First-principles data

the gas-phase protolysis Ta(OH)2Br3 + H2O → Ta(OH)3Br2 + HBr / ωB97X-D3(BJ) / entropy change at 298 K and 1 bar from the separated reactants to the singlet activated complex of step 1 of 2 -161.0 J/(mol K) / ΔE_ZPE (separated reactants → transition state of singlet step 1 of 2) 7.7 kJ mol⁻¹
gas-phase protolysis Ti(NH2)CpCl2 + NH3 → Ti(NH2)2CpCl + HCl / ωB97X-D3(BJ) / entropy change at 298 K and 1 bar from the separated reactants to the singlet activated complex of step 1 of 2 -156.5 J/(mol K) / ΔE_ZPE (separated reactants → transition state of singlet step 1 of 2) 5.4 kJ mol⁻¹
homogeneous gas reaction HfI4 + SiCl3 → HfI3 + SiCl3I (abstraction route) / ωB97X-D3(BJ) / transition-state entropy at 298 K and 1 bar (relative to the separated reactants, doublet path) -153.2 J/(mol K) / zero-point contribution to the transition-state enthalpy (relative to the separated reactants, doublet path) 1.2 kJ/mol
the gas-phase ligand exchange W(CH3)3F3 + Al(CH3)3 → W(CH3)4F2 + Al(CH3)2F / ωB97X-D3(BJ) / entropy change at 298 K and 1 bar from the separated reactants to the singlet activated complex of step 2 of 2 -207.2 J/(mol K) / ΔE_ZPE (separated reactants → transition state of singlet step 2 of 2) 9.5 kJ mol⁻¹